Computed values

1. CaMg₅P₄ (P3̄m1, #164), neutral V_P (next to 3 Ca and 4 Mg), 40-atom cell, from the pure elements: DFT-LDA (remark: doubtful) defect formation enthalpy ΔHf 3.63 eV
2. Ti₂Ni₉Zn (P4/mmm, #123), neutral V_Ni (site 2 of 4), 48-atom cell, from the pure elements: r2SCAN meta-GGA defect formation enthalpy ΔHf 2.02 eV
3. La2IrRh3Ga4 (P-4m2), neutral Rh vacancy (site 3 of 3), 30-atom cell, from the pure elements: r2SCAN meta-GGA defect formation enthalpy ΔHf 1.86 eV
4. K₂NiF₆ (dipotassium hexafluoronickelate) (Fm3̄m, #225), neutral V_F, 36-atom cell, from the pure elements: HSE06 hybrid DFT defect formation enthalpy ΔHf 1.40 eV
5. Pt₃TeS₅, neutral V_S (site 3 of 5) in a sheet, 27-atom cell, from the pure elements: r2SCAN meta-GGA defect formation enthalpy ΔHf 2.05 eV
6. MoNi₂Si₃ (Pmc2₁, #26), neutral V_Ni (next to 3 Mo, 2 Ni and 5 Si), 24-atom cell, from the pure elements: PET-OMat-S (machine-learned potential) defect formation enthalpy ΔHf 1.87 eV
7. InAl₅P₃As₃ (P3m1, #156), neutral In_Al (site 3 of 5), 36-atom cell, from the pure elements: BEEF-vdW (remark: doubtful: it includes the strain energy of another functional's geometry) defect formation enthalpy ΔHf 1.38 eV
8. W₂MoVTe₈ (P3m1, #156), neutral Vac_W (site 1 of 2), 36-atom cell, from the pure elements: PET-OMat-S (machine-learned potential) (remark: doubtful: it includes the strain energy of another functional's geometry) defect formation enthalpy ΔHf 2.13 eV
9. Sn₂Ge₂Si₃ (Cm, #8), neutral V_Sn (next to 3 Si and 1 Sn), 42-atom cell, from the pure elements: r2SCAN meta-GGA (remark: doubtful: a label or description may not fit the structure that was computed) defect formation enthalpy ΔHf 1.10 eV
10. In4NP3 (Pmm2), neutral P-on-N antisite, 32-atom cell, from the pure elements: r²SCAN+SOC defect formation enthalpy ΔHf -1.08 eV
11. La₃InO₃ (C2/m, #12), neutral V_La (site 1 of 3), 28-atom cell, from the pure elements: BEEF-vdW (remark: doubtful: it includes the strain energy of another functional's geometry) defect formation enthalpy ΔHf 2.82 eV
12. Rb₄MnBr₆ (R3̄c, #167), neutral V_Br, 44-atom cell, from the pure elements: DFT (PBEsol) defect formation enthalpy ΔHf 3.57 eV
13. LaNiBi (F4̄3m, #216), neutral Niᵢ, 24-atom cell, from the pure elements: PET-OMat-S (machine-learned potential) defect formation enthalpy ΔHf 1.31 eV
14. La₂Ag₃Zn₄In (P4̄m2, #115), neutral La_Zn (site 1 of 3), 30-atom cell, from the pure elements: BLYP (remark: doubtful: it includes the strain energy of another functional's geometry) defect formation enthalpy ΔHf 1.66 eV
15. Sc₂CoNiGa₁₀ (P4/mmm, #123), neutral V_Sc, 28-atom cell, from the pure elements: DFT (PBEsol) defect formation enthalpy ΔHf 2.51 eV
16. Y₈Ge₅S (I4̄, #82), neutral V_Ge (site 2 of 2), 28-atom cell, from the pure elements: SevenNet-l3i5 (machine-learned potential) defect formation enthalpy ΔHf 2.53 eV
17. Ba2ScTaO6 (Amm2), neutral Sc-on-Ba antisite, 30-atom cell, from the pure elements: MACE-MPA-0 (machine-learned potential) defect formation enthalpy ΔHf -0.01 eV
18. CdZn₃S₃Se (Cm, #8), neutral S_Se, 32-atom cell, from the pure elements: DFT (PBEsol) defect formation enthalpy ΔHf -0.22 eV
19. GaAlSSe₂ (Cc, #9), neutral V_Se (next to 2 Al and 1 Ga), 30-atom cell, from the pure elements: r2SCAN meta-GGA defect formation enthalpy ΔHf 3.45 eV
20. Ta₂NbW₅ (Pmm2, #25), neutral V_W (site 2 of 3), 32-atom cell, from the pure elements: DFT-LDA (remark: doubtful: it includes the strain energy of another functional's geometry) defect formation enthalpy ΔHf 4.18 eV
21. MgVF₆ (R3̄, #148), neutral Fᵢ, 32-atom cell, from the pure elements: r2SCAN meta-GGA (remark: doubtful: the run may have ended in a false, metastable or unconverged electronic or spin state) defect formation enthalpy ΔHf -1.20 eV
22. La₅Sn₃Cl (P6₃/mcm, #193), neutral Nᵢ, 36-atom cell, from the pure elements: HSE06 hybrid DFT (remark: doubtful: it includes the strain energy of another functional's geometry) defect formation enthalpy ΔHf -0.89 eV
23. SnSiGe₂ (P3m1, #156), neutral Si_Ge (site 4 of 4), 32-atom cell, from the pure elements: DFT (PBEsol) defect formation enthalpy ΔHf 0.08 eV
24. Ga2Al2As3Sb (Cmm2), neutral As vacancy (site 2 of 2), 32-atom cell, from the pure elements: PBEsol+D3 (remark: doubtful: it includes the strain energy of another functional's geometry) defect formation enthalpy ΔHf 3.15 eV
25. Zn₂TiO₄ (dizinc titanate) (Fd3̄m, #227), neutral V_Zn, 28-atom cell, from the pure elements: DFT (PBEsol) defect formation enthalpy ΔHf 5.32 eV
26. Hf₅Ta₂C₇ (P1̄, #2), neutral Bᵢ, 28-atom cell, from the pure elements: rev-vdW-DF2 (remark: doubtful: it includes the strain energy of another functional's geometry) defect formation enthalpy ΔHf 3.62 eV
27. Y₃Pt₁₂Ga (P4/mmm, #123), neutral Ptᵢ, 32-atom cell, from the pure elements: r2SCAN meta-GGA defect formation enthalpy ΔHf 3.45 eV
28. NbCoAl₅ (P4/mmm, #123), neutral V_Co, 28-atom cell, from the pure elements: MACE-MPA-0 (machine-learned potential) defect formation enthalpy ΔHf 2.04 eV
29. LaRh₂B₂N (I4/mmm, #139), neutral V_Rh, 30-atom cell, from the pure elements: PET-MAD-S 1.6 (machine-learned potential) defect formation enthalpy ΔHf 2.63 eV
30. HfTi₄NbN₆ (Pm, #6), neutral V_N (next to 1 Hf and 5 Ti), 24-atom cell, from the pure elements: HSE06 hybrid DFT (remark: doubtful: it includes the strain energy of another functional's geometry) defect formation enthalpy ΔHf 2.63 eV
31. In₃Ga₅Se₅S₃ (P3m1, #156), neutral V_Se (site 1 of 5), 64-atom cell, from the pure elements: rVV10 defect formation enthalpy ΔHf 2.68 eV
32. FeCo3Si4 (R3), neutral Fe vacancy, 32-atom cell, from the pure elements: MACE-MPA-0 (machine-learned potential) defect formation enthalpy ΔHf 1.48 eV